Simulation summary

crystal  space group  method  remark  energy of mixing from TaPO5 and TaAsO5 in the P4/nmm structure [meV/atom]
Ta2AsPO10  P-4m2  WC  doubtful: it includes the strain energy of another functional's geometry  13.93